Computed values

| Compound | System | Functional | Remark | Common logarithm of the reaction probability per surface collision from the gas phase at 300 °C, layer blocking not included |
|---|---|---|---|---|
| the reaction MoOF4* → MoF4* + O* on Mo(110) precovered with 3.6 C2H5 per nm² | 1.12 nm² cell | harmonic transition-state theory on r²SCAN+rVV10//rev-vdW-DF2 | the same calculation in rev-vdW-DF2 missed its lab check on clean surfaces' barriers; may be too fast, as any rise to the separated fragments isn't counted | 0.0 |
| the reaction CH3CH2OH* → CH2CH2OH* + H* on Ru(0001) precovered with 9.8 CO per nm² | 1.02 nm² cell | harmonic transition-state theory on rev-vdW-DF2 | this method missed its lab check on clean surfaces' barriers; any barrier to entering the layer is left out | -4.6 |
| elementary step CH3CH2I* → C2H5* + I* on EtCp-covered Rh(111) (1.9 EtCp nm⁻²) | 1.57 nm² cell | harmonic transition-state theory on rev-vdW-DF2 | this method missed its lab check on clean surfaces' barriers; any barrier to entering the layer is left out | 0.0 |